Computed values

At the PET-MAD-S 1.6 (machine-learned potential) level, Al2NP [Pmn2_1, orthorhombic] shows a B0 of 127 GPa. At the r²SCAN+D3(BJ) level, intermetallic Ag3Pd [Pm-3m, cubic] shows a calculated bandgap energy of 0.00 eV. According to PBEsol, CsRbS [P42/mmc] has an E_form of -1.04 eV atom⁻¹. According to MACE-MPA-0 (machine-learned potential), CsInSe2 [I-4m2] (on the lattice of CsInTe2) (remark: without LO-TO splitting) has a maximum zone-center phonon frequency (no LO-TO splitting) of 162 1/cm. At the PBEsol level, CaGeK2S4Sn [Cm, monoclinic] shows a G_Hill of 11.74 GPa, a Young's modulus (Voigt–Reuss–Hill average) of 30.75 GPa, a max. Γ phonon freq. (computed cell) of 327.1 1/cm, a Poisson's ratio (Voigt–Reuss–Hill average) of 0.310, a longitudinal sound speed in the polycrystalline material of 3.673 km/s and a transverse sound velocity vt of the polycrystalline aggregate of 1.927 km/s. According to HISS, titanium silicide (Ti2Si) [P6_3/mmc, hexagonal] has a calculated bandgap energy of 0.00 eV. According to r²SCAN+SOC, Au2CuSbSe4 [I-42m, tetragonal] has a cell volume per atom of 25.4 Å^3/atom. At the PBEsol level, ordered YAl0.5Ga0.5O2S [I4mm, tetragonal] shows a B0 of 120 GPa.